Computed values

Q: What does BLYP give for ordered Zr2Ge0.5Si0.5 (I422)?
A: The calculated energy band gap is 0.00 eV.